formula	system	theory	dipole moment [D]
gaseous Hf(OMe)4	name: tetramethoxohafnium	ωB97M-V without VV10//ωB97X-D3(BJ)	0.03
gaseous Rh(NH2)(chd)	name: amido(1,3-cyclohexadiene)rhodium	ωB97M-V without VV10//ωB97X-D3(BJ)	1.18